## GeSi2 [I-4m2], ε_biax = -2% in the (001) plane
DFT-PBEsol results
lowest optical phonon at the zone centre (negative if imaginary): 86.54 cm⁻¹
mean lattice thermal conductivity at 300 K: 64.59 W/(m K)
lattice thermal conductivity across the c axis at 300 K: 67.03 W/(m K)
mean lattice thermal conductivity at 300 K with a single isotope of each element: 72.40 W/(m K)